Calculated properties

rhombohedral InGeTe (R-3m, #166) by LDA => volume 30.0 Å³/atom
orthorhombic silver tricyanomethanide (Ima2, #46) by GAM (remark: doubtful: it includes the strain energy of another functional's geometry) => energy of formation 0.38 eV/atom
monoclinic MgCdGe₂Bi₂As₂ (C2, #5) by LDA => volume 28.1 Å³/atom
hexagonal sodium peroxide (P6₃/mmc, #194), 3 GPa by LC-ωPBE => computed smallest direct gap 9.960 eV